DFT results

[r2SCAN ΔSCF on r2SCAN+rVV10 geometries] hydroxylated α-cristobalite SiO2(101) (single silanols, 4.9 OH/nm²), Sb atom (in Br2Sb; bonded to 2 Br, and to O of the surface) of the adsorbed product of the step O-H* + SbBr3 → O-SbBr2* + HBr, coverage = 0.61/nm2 (remark: not checked against measurements; the product may have lower forms): Sb 3d5/2 CLS in the initial-state approximation, relative to Sb bonded to 3 Br in an isolated SbBr3 molecule = -0.26 eV